tantalum germanide (Ta<sub>2</sub>Ge) in I4/mcm, fixed Hf<sub>2</sub>Ge cell by PBEsol => average DOS within approximately ±0.2 eV of the Fermi level 0.688 states/eV per atom, ħω_p (directional average) 3.335 eV, intraband plasma energy for polarisation parallel to the basal plane 2.965 eV, unscreened plasma frequency along c 3.973 eV, orientationally averaged ρλ figure of merit 16.34 10⁻¹⁶ Ω m², basal-plane ρλ 19.07 10⁻¹⁶ Ω m²
intermetallic Hf<sub>2</sub>ZnCu in P4/mmm by PBEsol => average DOS within approximately ±0.2 eV of the Fermi level 1.027 states/eV per atom, average v<sub>F</sub> 2.334 10⁵ m/s, VRH shear modulus G 34.74 GPa, polycrystalline Young's modulus (Hill) 95.86 GPa, C11 155.4 GPa, C12 118.7 GPa
AgSbSn in Amm2 by HSE06 => average DOS within approximately ±0.2 eV of the Fermi level 0.288 states/eV per atom, average v<sub>F</sub> 11.31 10⁵ m/s
intermetallic HfNb<sub>2</sub>Mo in P4/mmm, under +1.5% shear between [001] and [100] by optB88-vdW => average DOS within approximately ±0.2 eV of the Fermi level 1.215 states/eV per atom, average v<sub>F</sub> 4.254 10⁵ m/s, strain energy 0.567 meV per atom, τ<sub>shear</sub> 0.593 GPa
intermetallic Mg<sub>4</sub>AuIn in I422 by r2SCAN => average DOS within approximately ±0.2 eV of the Fermi level 0.332 states/eV per atom
intermetallic TaMo<sub>7</sub> in I4/mmm by PBEsol => average DOS within approximately ±0.2 eV of the Fermi level 0.553 states/eV per atom, VRH shear modulus G 121.0 GPa, polycrystalline Young's modulus (Hill) 315.9 GPa, C11 426.5 GPa, C12 219.5 GPa, C13 167.7 GPa
intermetallic Mo<sub>4</sub>Cu in I4/m by rev-vdW-DF2 => average DOS within approximately ±0.2 eV of the Fermi level 0.885 states/eV per atom
intermetallic Nb<sub>2</sub>CrMn in Fm-3m, uniaxial [001] strain of -2% by HISS => average DOS within approximately ±0.2 eV of the Fermi level 0.480 states/eV per atom, average v<sub>F</sub> 6.090 10⁵ m/s, strain energy 8.001 meV per atom, axial stress under uniaxial loading (tensile positive) -8.778 GPa
AlB2-type ScZn<sub>2</sub>, (0001)-plane biaxial strain: -3% by rSCAN => average DOS within approximately ±0.2 eV of the Fermi level 0.538 states/eV per atom, average v<sub>F</sub> 5.548 10⁵ m/s
YPd2Al in P63/mmc by rMS-RPBEl => average DOS within approximately ±0.2 eV of the Fermi level 0.571 states/eV per atom
TaZr2TiN4 in Pmm2 by HSE06 => average DOS within approximately ±0.2 eV of the Fermi level 0.318 states/eV per atom
intermetallic Ti<sub>2</sub>NiAl<sub>3</sub> in R-3m by PBEsol+SOC => average DOS within approximately ±0.2 eV of the Fermi level 1.091 states/eV per atom
intermetallic ZrPd<sub>2</sub>In in P6<sub>3</sub>/mmc by LDA => average DOS within approximately ±0.2 eV of the Fermi level 0.644 states/eV per atom
PdCuGa2 in Fm-3m by HSE06 => average DOS within approximately ±0.2 eV of the Fermi level 0.164 states/eV per atom, average v<sub>F</sub> 14.72 10⁵ m/s
intermetallic YNi<sub>3</sub>Cu<sub>2</sub> in P6/mmm, (0001)-plane biaxial strain: -0.75% by vdW-DF3-opt2 => average DOS within approximately ±0.2 eV of the Fermi level 0.667 states/eV per atom, strain energy 1.753 meV per atom, average in-plane normal stress (+ tensile, − compressive) -2.157 GPa
Fe3Al2Si in P4/mmm by PBEsol (remark: doubtful: it relaxed to a cell whose proportions differ from the given one's by over 8%) => average DOS within approximately ±0.2 eV of the Fermi level 0.951 states/eV per atom, spin polarization P close to the Fermi level -36.12 %, VRH shear modulus G 127.5 GPa, polycrystalline Young's modulus (Hill) 318.6 GPa, C11 345.4 GPa, C12 152.4 GPa
intermetallic MgScZnPt in P4mm by r2SCAN => average DOS within approximately ±0.2 eV of the Fermi level 0.484 states/eV per atom, ħω_p (directional average) 5.812 eV, intraband plasma energy for polarisation parallel to the basal plane 5.799 eV, unscreened plasma frequency along c 5.838 eV, orientationally averaged ρλ figure of merit 10.47 10⁻¹⁶ Ω m², basal-plane ρλ 11.08 10⁻¹⁶ Ω m²
intermetallic Ag<sub>2</sub>Al in Fm-3m by rSCAN => average DOS within approximately ±0.2 eV of the Fermi level 0.380 states/eV per atom, average v<sub>F</sub> 12.27 10⁵ m/s
Zn2ZrTi in P4mm, on the lattice of Mg2ZrTi by r2SCAN+rVV10 => average DOS within approximately ±0.2 eV of the Fermi level 0.701 states/eV per atom, average v<sub>F</sub> 3.845 10⁵ m/s
scandium copper silicide (ScCuSi) in P-62m by HSEsol => average DOS within approximately ±0.2 eV of the Fermi level 0.122 states/eV per atom
gamma′-TaCo<sub>3</sub>, (001)-plane biaxial strain: +1.5% by vdW-DF3-opt1 => average DOS within approximately ±0.2 eV of the Fermi level 0.946 states/eV per atom, average v<sub>F</sub> 2.592 10⁵ m/s, strain energy 5.886 meV per atom, average in-plane normal stress (+ tensile, − compressive) 5.914 GPa
niobium boride (Nb<sub>3</sub>B<sub>4</sub>) in Immm, (100)-plane biaxial strain: -1.6% by r2SCAN => average DOS within approximately ±0.2 eV of the Fermi level 0.267 states/eV per atom, strain energy 10.95 meV per atom, average in-plane normal stress (+ tensile, − compressive) -10.82 GPa
intermetallic TiPdPt in P6<sub>3</sub>/mmc by WC+SOC => average DOS within approximately ±0.2 eV of the Fermi level 0.756 states/eV per atom
intermetallic Hf<sub>2</sub>Mo in Cmcm, uniaxial [010] strain of +2% by HSE06 => average DOS within approximately ±0.2 eV of the Fermi level 0.789 states/eV per atom, strain energy 4.054 meV per atom, axial stress under uniaxial loading (tensile positive) 3.320 GPa